First-principles data

## TiSn2S5Se [P3m1]
r2SCAN+D3(BJ) results
mass per unit volume: 4.340 g cm⁻³
mean NN distance: 2.538 Å
lattice parameter along the a axis: 3.614 Å
c-axis lattice parameter: 17.75 Å
mean distance d_avg of the 6 nearest atoms from the Ti site: 2.468 Å

## AlN (aluminum nitride) [Fm-3m], at 3 gigapascals
GGA-PBE results
mass per unit volume: 4.084 g cm⁻³
mean NN distance: 2.027 Å
min. NN distance for Al: 2.027 Å
expt.: AlN (hexagonal, P63mc) at ambient pressure: density = 3.26 g/cm³ (theoretical)

## MnNiF4 [Cmmm]
GGA-PBEsol results
remark: not the ground state
mass per unit volume: 4.393 g cm⁻³
mean NN distance: 2.017 Å
lattice parameter along the a axis: 6.685 Å
cell length b: 6.734 Å
c-axis lattice parameter: 3.185 Å
mean distance d_avg of the 6 nearest atoms from the Mn site: 2.098 Å

## Au2PdInSn4 [P2/m]
r²SCAN results
mass per unit volume: 9.547 g cm⁻³
mean NN distance: 2.758 Å
lattice parameter along the a axis: 5.587 Å
cell length b: 4.359 Å
c-axis lattice parameter: 7.793 Å
β (conventional cell): 92.51 deg

## PdS (palladium sulfide) [P63mc]
GGA-PBE results
mass per unit volume: 5.883 g cm⁻³
mean NN distance: 2.347 Å
lattice parameter along the a axis: 3.622 Å
c-axis lattice parameter: 6.881 Å
min. NN distance for Pd: 2.347 Å
expt.: PdS (P42/m): density = 6.7 g/cm³ (300 K)

## Hf4PtZn [C2/m]
r²SCAN results
mass per unit volume: 13.98 g cm⁻³
mean NN distance: 2.865 Å
lattice parameter along the a axis: 11.49 Å
cell length b: 3.251 Å
c-axis lattice parameter: 6.440 Å
β (conventional cell): 105.8 deg

## ZrCd2 [Fd-3m]
GGA-PBEsol results
mass per unit volume: 8.514 g cm⁻³
mean NN distance: 2.954 Å
lattice parameter along the a axis: 7.901 Å
mean distance d_avg of the 6 nearest atoms from the Cd site: 2.793 Å

## Sr2PbSnO6 [P4/mmm]
GGA-PBEsol results
mass per unit volume: 6.942 g cm⁻³
mean NN distance: 2.218 Å
lattice parameter along the a axis: 4.147 Å
c-axis lattice parameter: 8.306 Å
mean distance d_avg of the 12 nearest atoms from the Sr site: 2.934 Å

## Cu2PtNi [P3m1]
GGA-PBE results
mass per unit volume: 12.22 g cm⁻³
mean NN distance: 2.564 Å
lattice parameter along the a axis: 2.655 Å
c-axis lattice parameter: 8.474 Å
mean distance d_avg of the 12 nearest atoms from the Cu site: 2.621 Å

## Zr2SSeTe2 [P3m1]
PBE+D3(BJ) results
mass per unit volume: 5.806 g cm⁻³
mean NN distance: 2.720 Å
lattice parameter along the a axis: 3.736 Å
mean distance d_avg of the 6 nearest atoms from the Zr site: 2.773 Å

## Bi2FeAlO6 [P4/mmm]
GGA-PBE results
mass per unit volume: 8.849 g cm⁻³
mean NN distance: 2.062 Å
lattice parameter along the a axis: 3.812 Å
c-axis lattice parameter: 7.708 Å
mean distance d_avg of the 12 nearest atoms from the Bi site: 2.705 Å

## PbCdH4 [P4/mmm]
GGA-PBE results
mass per unit volume: 7.028 g cm⁻³
mean NN distance: 2.281 Å
lattice parameter along the a axis: 3.765 Å
c-axis lattice parameter: 5.395 Å
mean distance d_avg of the 10 nearest atoms from the H site: 2.531 Å

## ZnAl2SiO6 [P-3m1]
PBE+D3(BJ) results
mass per unit volume: 3.926 g cm⁻³
mean NN distance: 1.812 Å
lattice parameter along the a axis: 2.912 Å
c-axis lattice parameter: 14.02 Å
mean distance d_avg of the 6 nearest atoms from the Si site: 1.884 Å

## FeNi2O3 [P-3m1]
GGA-PBE results
mass per unit volume: 6.324 g cm⁻³
mean NN distance: 2.123 Å
lattice parameter along the a axis: 3.009 Å
c-axis lattice parameter: 7.408 Å
mean distance d_avg of the 6 nearest atoms from the Fe site: 2.134 Å

## SnC (tin carbide) [Fm-3m]
GGA-PBEsol results
mass per unit volume: 8.123 g cm⁻³
mean NN distance: 2.373 Å
lattice parameter along the a axis: 4.746 Å
mean distance d_avg of the 6 nearest atoms from the Sn site: 2.373 Å

## RbBiRu2O6 [P4/mmm]
r²SCAN results
mass per unit volume: 8.019 g cm⁻³
mean NN distance: 2.109 Å
lattice parameter along the a axis: 4.032 Å
c-axis lattice parameter: 7.547 Å
mean distance d_avg of the 12 nearest atoms from the Rb site: 2.925 Å